According to ωB97M-V/SMD//B3LYP-D4 with no outer waters, the aqueous species Cr(HO2)(H2O)5²⁺ (octahedral, quartet, ligand bound by 1 O, protonated at O; ligand, in any protonation state: peroxide) has a Wiberg bond order of the Cr–O bond to the ligand of 0.66, a lowest Wiberg index between chromium and an aqua ligand of 0.27 and a maximum Cr–OH₂ Wiberg bond index of 0.35.